Computed values

r²SCAN run on HfZrO4 (P-1), Cu on Zr's site, an ordered alloy finished: distance between Cu and its nearest neighbor O in the -3 charge state = 1.93 Å, Cu displacement from the ideal lattice site, charge state -3 = 0.95 Å